{"formula": "a-In–Ga–Zn–O with cation ratio In:Ga:Zn = 3:1:2", "case": "Zn atom (bonded to 4 O; to 5 O without the defect; 3.34 Å from the defect) at an O vacancy holding two H (charge 0; as two H on metals; the missing O was bonded to 2 In, 1 Ga and 1 Zn; nearest metals In at 2.1 Å, In at 2.1 Å, Ga at 2.3 Å, Zn at 2.8 Å and Ga at 3.3 Å)", "xc": "LAK on r2SCAN geometries", "remark": "such values missed their lab check; a learned potential made the glass; includes a lasting rearrangement of the glass", "QCC C_Q for Zn-67 [MHz]": -26.4}
{"formula": "a-In–Ga–Zn–O with cation ratio In:Ga:Zn = 4:2:3", "case": "Zn atom (bonded to 5 O; 3.43 Å from the defect) at an O vacancy (charge +2; the missing O was bonded to 2 In, 1 Ga and 1 Zn; nearest metals Ga at 2.0 Å, In at 2.1 Å, In at 2.5 Å, Zn at 2.6 Å and Zn at 3.2 Å)", "xc": "LAK on r2SCAN geometries", "remark": "such values missed their lab check; a learned potential made the glass", "QCC C_Q for Zn-67 [MHz]": -11.8}